Simulation summary

- AlTaTiC (No. 186): HISS+SOC V/N 13.8 Å^3/atom
- Hg2SrSi2 (No. 139): RPA@r2SCAN formation energy from the elements 0.01 eV/atom
- GaZn2Pt (No. 123): HISS lowest q = 0 optical phonon frequency ν_opt (minus sign if imaginary) 92.48 cm⁻¹
- LaRh2PtB (P4/mmm): r²SCAN a 4.319 Å, c lattice constant 4.254 Å, density ρ 11.52 g/cm³, average nearest-neighbor distance 2.321 Å
- AlInTe3 (No. 12): rVV10 maximum phonon frequency at Γ (simulation cell) 306.1 cm⁻¹
- tantalum phosphide (No. 62): GGA-PBEsol DOS within ~0.2 eV of EF 0.313 states/eV per atom
- Pb2HgI4 (No. 12): MACE-MPA-0 (machine-learned potential) V/N 57.3 Å^3/atom
- VTa3Hf2C6 (No. 164): SevenNet-l3i5 (machine-learned potential) bulk modulus B0 300 GPa